Simulation summary

V5RuSi2 [P-4m2]
functional: r2SCAN
electron–phonon coupling constant λ: 0.41
proportion of the total e-ph coupling strength λ carried by the three lowest-lying branches: 10 %
T<sub>c</sub>: 0.76 K
anisotropic T<sub>c</sub>: 0.79 K
McMillan superconducting critical temperature: 0.84 K
Allen–Dynes T<sub>c</sub>: 0.85 K

TaCr2 [Fd-3m]
functional: r2SCAN
electron–phonon coupling constant λ: 0.77
proportion of the total e-ph coupling strength λ carried by the three lowest-lying branches: 21 %
T<sub>c</sub>: 7.9 K
anisotropic T<sub>c</sub>: 7.7 K
McMillan superconducting critical temperature: 8.5 K
Allen–Dynes T<sub>c</sub>: 8.8 K

CaRhIn4 [Pmma]
functional: r2SCAN
electron–phonon coupling constant λ: 0.21
proportion of the total e-ph coupling strength λ carried by the three lowest-lying branches: 19 %
T<sub>c</sub>: 0.00 K
anisotropic T<sub>c</sub>: 0.00 K
renormalized Sommerfeld coefficient γ<sub>0</sub>(1 + λ<sub>ep</sub>): 3.3 mJ/(K² mol of formula units)
total DOS at the Fermi level (both spins): 0.20 per eV per atom

monoclinic NiPd<sub>3</sub>Si<sub>4</sub> [P2<sub>1</sub>/m, #11]
functional: r2SCAN
electron–phonon coupling constant λ: 0.35
proportion of the total e-ph coupling strength λ carried by the three lowest-lying branches: 17 %
T<sub>c</sub>: 0.00 K
anisotropic T<sub>c</sub>: 0.18 K
renormalized Sommerfeld coefficient γ<sub>0</sub>(1 + λ<sub>ep</sub>): 6.6 mJ/(K² mol of formula units)
total DOS at the Fermi level (both spins): 0.26 per eV per atom

monoclinic NiCu<sub>3</sub> [C2/m, #12]
functional: r2SCAN
electron–phonon coupling constant λ: 0.10
proportion of the total e-ph coupling strength λ carried by the three lowest-lying branches: 32 %
T<sub>c</sub>: 0.00 K
anisotropic T<sub>c</sub>: 0.00 K
renormalized Sommerfeld coefficient γ<sub>0</sub>(1 + λ<sub>ep</sub>): 5.0 mJ/(K² mol of formula units)
total DOS at the Fermi level (both spins): 0.48 per eV per atom

rhombohedral Zr<sub>2</sub>CN [R-3m, #166]
functional: r2SCAN
electron–phonon coupling constant λ: 0.49
proportion of the total e-ph coupling strength λ carried by the three lowest-lying branches: 21 %
T<sub>c</sub>: 2.4 K
anisotropic T<sub>c</sub>: 2.5 K
McMillan superconducting critical temperature: 2.8 K
Allen–Dynes T<sub>c</sub>: 2.8 K

Heusler Ni<sub>2</sub>ZrAl
functional: r2SCAN
electron–phonon coupling constant λ: 1.04
proportion of the total e-ph coupling strength λ carried by the three lowest-lying branches: 77 %
T<sub>c</sub>: 6.3 K
anisotropic T<sub>c</sub>: 6.6 K
McMillan superconducting critical temperature: 6.4 K
Allen–Dynes T<sub>c</sub>: 6.9 K

TaB2 [I41/amd]
functional: PBEsol with spin–orbit coupling
electron–phonon coupling constant λ: 0.69
proportion of the total e-ph coupling strength λ carried by the three lowest-lying branches: 35 %
T<sub>c</sub>: 7.4 K
anisotropic T<sub>c</sub>: 7.6 K
McMillan superconducting critical temperature: 8.7 K
Allen–Dynes T<sub>c</sub>: 9.1 K

α-ditantalum carbide
functional: PBEsol with spin–orbit coupling
electron–phonon coupling constant λ: 0.16
proportion of the total e-ph coupling strength λ carried by the three lowest-lying branches: 49 %
T<sub>c</sub>: 0.00 K
anisotropic T<sub>c</sub>: 0.00 K
renormalized Sommerfeld coefficient γ<sub>0</sub>(1 + λ<sub>ep</sub>): 1.7 mJ/(K² mol of formula units)
total DOS at the Fermi level (both spins): 0.21 per eV per atom
experiment: superconducting temperature = 3.26 K

tetragonal Al₈Cu₄Tb [#139]
functional: r2SCAN
electron–phonon coupling constant λ: 0.25
proportion of the total e-ph coupling strength λ carried by the three lowest-lying branches: 20 %
superconducting T<sub>c</sub> without 4f moments: 0.00 K
superconducting critical temperature T<sub>c</sub> in anisotropic theory with 4f magnetism ignored: 0.00 K
renormalized Sommerfeld coefficient γ<sub>0</sub>(1 + λ<sub>ep</sub>): 9.3 mJ/(K² mol of formula units)
total DOS at the Fermi level (both spins): 0.24 per eV per atom

tetragonal Ti<sub>4</sub>MoIr<sub>3</sub> [I4/mmm, #139]
functional: PBEsol with spin–orbit coupling
electron–phonon coupling constant λ: 0.44
proportion of the total e-ph coupling strength λ carried by the three lowest-lying branches: 35 %
T<sub>c</sub>: 0.49 K
anisotropic T<sub>c</sub>: 0.60 K
McMillan superconducting critical temperature: 0.59 K
Allen–Dynes T<sub>c</sub>: 0.60 K

orthorhombic MnFe<sub>5</sub>Al<sub>6</sub> [Cmmm, #65]
functional: PBEsol
electron-phonon coupling strength in the minority spin channel: 0.47
transport EPC parameter in the minority spin channel: 0.43

monoclinic TiGeSi [C2/c, #15]
functional: r2SCAN
electron–phonon coupling constant λ: 0.32
proportion of the total e-ph coupling strength λ carried by the three lowest-lying branches: 22 %
T<sub>c</sub>: 0.00 K
anisotropic T<sub>c</sub>: 0.00 K
renormalized Sommerfeld coefficient γ<sub>0</sub>(1 + λ<sub>ep</sub>): 3.4 mJ/(K² mol of formula units)
total DOS at the Fermi level (both spins): 0.36 per eV per atom

MgZn2-type YbCd<sub>2</sub>
functional: r2SCAN
electron–phonon coupling constant λ: 0.20
proportion of the total e-ph coupling strength λ carried by the three lowest-lying branches: 13 %
T<sub>c</sub>: 0.00 K
anisotropic T<sub>c</sub>: 0.00 K
renormalized Sommerfeld coefficient γ<sub>0</sub>(1 + λ<sub>ep</sub>): 5.3 mJ/(K² mol of formula units)
total DOS at the Fermi level (both spins): 0.63 per eV per atom

hexagonal LaPt<sub>2</sub>B [P6<sub>2</sub>22, #180]
functional: r2SCAN
electron–phonon coupling constant λ: 0.31
proportion of the total e-ph coupling strength λ carried by the three lowest-lying branches: 23 %
T<sub>c</sub>: 0.00 K
anisotropic T<sub>c</sub>: 0.00 K
renormalized Sommerfeld coefficient γ<sub>0</sub>(1 + λ<sub>ep</sub>): 3.3 mJ/(K² mol of formula units)
total DOS at the Fermi level (both spins): 0.26 per eV per atom

LaPdGa6 [P4/mmm]
functional: r2SCAN
electron–phonon coupling constant λ: 0.47
proportion of the total e-ph coupling strength λ carried by the three lowest-lying branches: 28 %
T<sub>c</sub>: 0.56 K
anisotropic T<sub>c</sub>: 0.56 K
McMillan superconducting critical temperature: 0.66 K
Allen–Dynes T<sub>c</sub>: 0.68 K

hexagonal CaNi<sub>2</sub>Zn<sub>3</sub> [P6/mmm, #191]
functional: r2SCAN
electron–phonon coupling constant λ: 0.32
proportion of the total e-ph coupling strength λ carried by the three lowest-lying branches: 11 %
T<sub>c</sub>: 0.00 K
anisotropic T<sub>c</sub>: 0.00 K
renormalized Sommerfeld coefficient γ<sub>0</sub>(1 + λ<sub>ep</sub>): 11 mJ/(K² mol of formula units)
total DOS at the Fermi level (both spins): 0.56 per eV per atom

Mg2Ni3Si [R-3m]
functional: r2SCAN
electron–phonon coupling constant λ: 0.16
proportion of the total e-ph coupling strength λ carried by the three lowest-lying branches: 26 %
T<sub>c</sub>: 0.00 K
anisotropic T<sub>c</sub>: 0.00 K
renormalized Sommerfeld coefficient γ<sub>0</sub>(1 + λ<sub>ep</sub>): 6.2 mJ/(K² mol of formula units)
total DOS at the Fermi level (both spins): 0.38 per eV per atom

Ba2Mg17 [R-3m]
functional: r2SCAN
electron–phonon coupling constant λ: 0.36
proportion of the total e-ph coupling strength λ carried by the three lowest-lying branches: 11 %
T<sub>c</sub>: 0.11 K
anisotropic T<sub>c</sub>: 0.15 K
McMillan superconducting critical temperature: 0.14 K
Allen–Dynes T<sub>c</sub>: 0.14 K

orthorhombic SrRh<sub>2</sub>B<sub>2</sub> [Fddd, #70]
functional: r2SCAN
electron–phonon coupling constant λ: 0.20
proportion of the total e-ph coupling strength λ carried by the three lowest-lying branches: 16 %
T<sub>c</sub>: 0.00 K
anisotropic T<sub>c</sub>: 0.00 K
renormalized Sommerfeld coefficient γ<sub>0</sub>(1 + λ<sub>ep</sub>): 2.4 mJ/(K² mol of formula units)
total DOS at the Fermi level (both spins): 0.17 per eV per atom

Y2RuPd [P4/mmm]
functional: r2SCAN
electron–phonon coupling constant λ: 0.14
proportion of the total e-ph coupling strength λ carried by the three lowest-lying branches: 27 %
T<sub>c</sub>: 0.00 K
anisotropic T<sub>c</sub>: 0.00 K
renormalized Sommerfeld coefficient γ<sub>0</sub>(1 + λ<sub>ep</sub>): 4.1 mJ/(K² mol of formula units)
total DOS at the Fermi level (both spins): 0.38 per eV per atom

B11 ZrAg [P4/nmm, #129]
functional: r2SCAN
electron–phonon coupling constant λ: 0.28
proportion of the total e-ph coupling strength λ carried by the three lowest-lying branches: 35 %
T<sub>c</sub>: 0.00 K
anisotropic T<sub>c</sub>: 0.00 K
renormalized Sommerfeld coefficient γ<sub>0</sub>(1 + λ<sub>ep</sub>): 3.3 mJ/(K² mol of formula units)
total DOS at the Fermi level (both spins): 0.55 per eV per atom

hexagonal SmCuSn [P6<sub>3</sub>mc, #186]
functional: r2SCAN
electron–phonon coupling constant λ: 0.09
proportion of the total e-ph coupling strength λ carried by the three lowest-lying branches: 21 %
superconducting T<sub>c</sub> without 4f moments: 0.00 K
superconducting critical temperature T<sub>c</sub> in anisotropic theory with 4f magnetism ignored: 0.00 K
renormalized Sommerfeld coefficient γ<sub>0</sub>(1 + λ<sub>ep</sub>): 0.99 mJ/(K² mol of formula units)
total DOS at the Fermi level (both spins): 0.13 per eV per atom

monoclinic NiPtSi<sub>2</sub> [P2<sub>1</sub>/m, #11]
functional: r2SCAN
electron–phonon coupling constant λ: 0.43
proportion of the total e-ph coupling strength λ carried by the three lowest-lying branches: 20 %
T<sub>c</sub>: 0.54 K
anisotropic T<sub>c</sub>: 0.63 K
McMillan superconducting critical temperature: 0.65 K
Allen–Dynes T<sub>c</sub>: 0.66 K